Simulation summary

NbWS4 in Pm by PBE+D3(BJ) => density of states within about 0.4 eV of the Fermi energy 0.365 states/eV per atom
hexagonal C3 Mo2 W1 in P-6m2, hexagonal by DFT (LDA) => density of states within about 0.4 eV of the Fermi energy 0.205 states/eV per atom
monoclinic Al2 As3 Ga2 In1 Sb2 in Cm, monoclinic by DFT-PBE => ΔE_f -0.27 eV atom⁻¹
SnGe in F-43m by PET-MAD-S 1.6 (machine-learned potential) => bulk modulus B_0 49 GPa
YInGa2Al2N6 in P1 by MACE-MPA-0+D3(BJ) (machine-learned potential) => volume 12.5 Å^3/atom
Ge1 Sb2 Te4, two-dimensional crystal by BLYP (remark: doubtful) => ionization potential 4.22 eV
(100)-oriented tetragonal Co2 Si2 Zr1 surface in I4/mmm, tetragonal, thickness t = 7.4 Å by vdW-DF-cx (remark: doubtful: it includes the strain energy of another functional's geometry) => surface energy 3.09 J/m^2
(110)-oriented β-cristobalite SiO2 surface in I-42d, tetragonal, thickness t = 8.8 Å by HSEsol => calculated bandgap energy 5.38 eV; vs expt.: bulk SiO2 (phase not stated): band gap = 9.0 eV (indirect)